| compound | symmetry | case | functional | remark | result |
|---|---|---|---|---|---|
| monoclinic CaTaO2N | Cc, #9 | - | r2SCAN+rVV10 | - | energy of formation -2.72 eV per atom |
| monoclinic TlIn3I4 | Pm, #6 | - | r2SCAN+rVV10, averaged at 300 K | - | mean hole mass 0.34 mₑ |
| NbGeAs | P4/nmm | - | r2SCAN+rVV10 | - | highest plasma frequency of any direction 2.58 eV; difference between the highest and the lowest plasma frequency 0.03 eV |
| rhombohedral Y2GeI2 | R-3m, #166 | - | hybrid DFT (HSE06) | - | calculated least direct gap 1.02 eV |
| monoclinic Mg3H4F2 | C2/m, #12 | - | hybrid DFT (HSE06) | - | calculated least direct gap 6.19 eV; density 1.40 g/cm³; energy above competing phases 49 meV/atom |
| trigonal RbSrBiO3 | P-3, #147 | - | Boltzmann equation in r2SCAN | - | share of the lattice thermal conductivity that is tunnelling between modes at 300 K by the Boltzmann equation in r2SCAN 29 %; mean lattice thermal conductivity in r2SCAN at 300 K 0.96 W/(m K); ratio of the best direction's lattice thermal conductivity to the worst's at 300 K by the Boltzmann equation in r2SCAN 1.42; lattice thermal conductivity in its worst direction at 300 K by the Boltzmann equation in r2SCAN 0.75 W/(m K); mean width of the phonons, as a share of their frequency, at 300 K by the Boltzmann equation in r2SCAN 7.8 % |
| monoclinic NaMg2GeN2 | P21/m, #11 | - | r2SCAN+rVV10 | - | net moment 0.00 μB per atom |
| rhombohedral SrZnGaP2 | R-3m, #166 | - | DFT (r2SCAN) | - | hole mass in the heaviest direction 0.661 mₑ; holes' distance to the next band at their edge 0.59 eV; mean mass of the heavier carrier 0.37 mₑ |
| rhombohedral PbSeF6 | R-3, #148 | - | DFT (r2SCAN) | - | net moment 0.00 μB per atom |
| FeOCl-type ZrNCl | - | - | a calculation of effective masses (r2SCAN on HSE06+D3's structure, without spin-orbit coupling) | - | electron mass in the lightest direction 0.35 mₑ; density-of-states mass of the electrons 1.56 mₑ; electrons' distance to the next band at their edge 1.23 eV; electrons' least distance to the next band, among the states near their edge 1.04 eV; mean hole mass 0.76 mₑ; hole mass in the lightest direction 0.38 mₑ |
| rhombohedral NaRhTe2 | R-3m, #166 | - | r2SCAN+rVV10 | - | energy of formation -0.65 eV per atom |
| tetragonal NbZnAl2 | I-4m2, #119 | - | DFT (r2SCAN) | - | volume 15.6 Å³ per atom |
| triclinic Sm3(BO3)S3 | P-1, #2 | - | DFT (r2SCAN) | 4f moments left out | net moment 0.00 μB per atom |
| trigonal AgCdAl8 | P3m1, #156 | - | DFT (r2SCAN) | - | logarithmic mean energy of the phonons that couple in r2SCAN 21.3 meV; London penetration depth without defects in r2SCAN 30 nm; coherence length without defects in r2SCAN 2067 nm; product of λ and the phonons' mean square energy in r2SCAN 307 meV² |
| half-Heusler TaRuSb | - | - | DFT-PBEsol | - | mean width of the phonons, as a share of their frequency, at 300 K by the Boltzmann equation in PBEsol 0.5 %; lattice thermal conductivity in its worst direction at 300 K by the Boltzmann equation in PBEsol 21.96 W/(m K); ratio of the best direction's lattice thermal conductivity to the worst's at 300 K by the Boltzmann equation in PBEsol 1.00; lattice thermal conductivity in its best direction at 300 K by the Boltzmann equation in PBEsol 21.96 W/(m K); free path beyond which half of the heat is carried at 300 K by the Boltzmann equation in PBEsol 63.4 nm; mean lattice thermal conductivity with one isotope of each element at 300 K by the Boltzmann equation in PBEsol 22.24 W/(m K) |
| tetragonal CaTl2Pb | P4mm, #99 | - | DFT (r2SCAN) | - | energy of formation -0.32 eV per atom |
| C54 NbSi2 | - | - | r2SCAN+rVV10 | - | share of sunlight that a flat surface absorbs 50 %; plasmonic quality −ε1/ε2 at 1550 nm 0.00; reflectance at 1550 nm 50 %; contrast of the reflectance between polarisations at 1550 nm 21 points |
| trigonal Sr6HgRe12O48 | P-3, #147 | - | DFT (r2SCAN) | - | energy of formation -2.14 eV per atom |
| L12 Pd3Pb | - | - | DFT (r2SCAN) | - | spin polarisation of the current, negative for the minority spin 0.0 % |
| tetragonal Mg2Co5SiB2 | P4/mbm, #127 | - | PBEsol, at 300 K with vibrations | - | volume at 300 K with vibrations by PBEsol 10.25 Å³ per atom |
| tetragonal LaOI | P4/nmm, #129 | - | r2SCAN, of the electrons alone, at long wavelengths | - | birefringence 0.142; refractive index 2.104 |
| S3Cl2 | C2/c | - | r2SCAN+rVV10 | - | net moment 0.00 μB per atom |
| cubic Ba2CdH6 | Fm-3m, #225 | gap: own, wavelength: 589, thickness: 500 | an independent-particle absorption spectrum (r2SCAN, shifted to LDA's gap) | - | calculated height of the onset of absorption above the band gap 0.18 eV; spread of the onset of absorption between polarisations 0.00 eV; absorption coefficient at 589 nm 4.78 per μm; limiting solar efficiency of a film 500 nm thick 27.0 % |
| hexagonal YTe | P63/mmc, #194 | - | r2SCAN, for the best-conducting or the mean polarisation | - | energy of the lowest plasmon for the best-conducting or the mean polarisation 16.06 eV |
| monoclinic RbBiS2 | P21/c, #14 | - | r2SCAN+rVV10 | - | density 4.75 g/cm³; cohesive energy 3.24 eV/atom |
| Ca3Sc5Al4 | P4/mmm | - | DFT (r2SCAN) | - | energy of formation -0.26 eV per atom |
| orthorhombic PaRuSn | Pnma, #62 | - | DFT-PBEsol | - | net moment 0.00 μB per atom |
| tetragonal KMg2BiTe | I4mm, #107 | - | r2SCAN+rVV10 | - | density 4.30 g/cm³; cohesive energy 2.71 eV/atom |
| rhombohedral TiNbC2 | R-3m, #166 | - | DFT-PBEsol | - | density 6.53 g/cm³; states at Fermi level 0.31 per eV per atom |
| sulvanite-type Cu3TaSe4 | P-43m | temperature: 600, doping: 20 | DFT (r2SCAN) | - | conductivity mass with 10²⁰ electrons per cm³ at 600 K 1.35 mₑ; complexity factor with 10²⁰ electrons per cm³ at 600 K 2.6; peak power factor with electrons at 600 K for 10 fs along the best axis 30.8 μW/(cm K²); conductivity mass with 10²⁰ holes per cm³ at 600 K 1.01 mₑ; complexity factor with 10²⁰ holes per cm³ at 600 K 3.0; peak power factor with holes at 600 K for 10 fs along the best axis 36.4 μW/(cm K²) |
| trigonal Mg3In5Al4C4 | P-3m1, #164 | wavelength: 633, thickness: 10 | r2SCAN+rVV10, from the optical spectrum | - | plasma energy of the free electrons 4.53 eV |
| tetragonal NaBe4P3 | P4/mmm, #123 | temperature: 300 | PET-MAD, anharmonic (SCPH), static frequency at 300 K, on a structure that the potential relaxed and DFT didn't | - | static frequency of the lowest optical mode at Γ at 300 K by SCPH in a learned potential 80 cm⁻¹ |